1. Fe$_{2}$CoNi [I4/mmm], (100) face, 5.5 Å thick film: SevenNet-l3i5 (machine-learned potential) surface energy 2.90 J/m2
2. Ti$_{2}$CN [P4/mmm], (110) face, 6.4 Å thick film: DFT (r2SCAN) surface energy 1.59 J/m2